HSE06 predicts that KCaIrH6 (F-43m) has a computed VBM–CBM gap of 4.6 eV.